- MgHg2BeO4 [I-42m]: r²SCAN volume 12.6 Å³/atom
- orthorhombic gallia (Ga₂O₃) [Cmc2₁]: r²SCAN net spin moment 0.00 μB per atom
- orthorhombic Mg₂SnS₄ [Pnma], (121) face: r²SCAN surface energy 0.53 J m-2
- orthorhombic Mg₃ZnSe₄ [Pmn2₁], temperature: 300, mass of: Se, mass: 32.1: Boltzmann equation in r²SCAN, with Se's mass set to 32.1 off-diagonal share of the phonon thermal conductivity at 300 K from r2SCAN Boltzmann transport with one atomic species assigned a different mass 1.75 %, 4-phonon to total scattering rate ratio τ_4ph⁻¹/τ_tot⁻¹ for heat-carrying modes with one element's mass rescaled (phonon BTE, r2SCAN, 300 K) 11.1 %, κ-weighted median phonon MFP at 300 K with mass substitution on one element (Boltzmann transport, r2SCAN meta-GGA) 95.3 nm, κL along a at 300 K (BTE, r2SCAN, one element's mass modified) 11.11 W/mK, κl,b (300 K, BTE, r2SCAN, mass substitution on one element) 9.59 W/mK, r²SCAN Boltzmann transport lattice thermal conductivity κ_lat along c at 300 K with an artificial mass for one element 10.72 W/mK
- rhombohedral SrCa₃O₄ [R3̄m]: r²SCAN fraction of the positive contribution to thermal expansion canceled by modes with negative Grüneisen parameters at 300 K (r2SCAN) 0.00 %, orientationally averaged coefficient of linear thermal expansion αL at 300 K from fully quasiharmonic r²SCAN calculations 13.2 ×10⁻⁶ K⁻¹
- triclinic Cu₂Mg(PO₄)₂ [P1]: HSE MFP below which phonons contribute 50% of κ_lat at 300 K (HSE06, BTE) 49.0 nm, four-phonon scattering fraction for heat-carrying phonons at 300 K (BTE, HSE06) 9.2 %
- triclinic MgV₈O₂₀ [P1̄]: r²SCAN+rVV10 bulk modulus 85 GPa
- monoclinic Th₂Mo₂C₃ [C2/m], (001) face: r²SCAN electron work function 3.83 eV
- TaGeH [P-6m2], (10-10) surface: r²SCAN surface energy 1.97 J m-2
- monoclinic Mg₂Si₂AsP₃ [C2]: Boltzmann equation in r²SCAN r2SCAN BTE coherent share of κ_lat at 300 K 0.54 %, anisotropy factor κ_lat(max)/κ_lat(min) at T = 300 K from the BTE with the r2SCAN meta-GGA 1.21, lowest directional κL at 300 K (r2SCAN, phonon BTE) 18.41 W/mK, mean relative phonon linewidth at 300 K (BTE, r2SCAN) 0.62 %, orientation-averaged phonon thermal conductivity at 300 K from r²SCAN Boltzmann transport calculations 19.90 W/mK
- Cu3HfTe4 [Pmc21]: rev-vdW-DF2 volume 24.5 Å³/atom
- cubic Zr₄Co₂N [Fd3̄m]: r²SCAN calculated E_gap 0.00 eV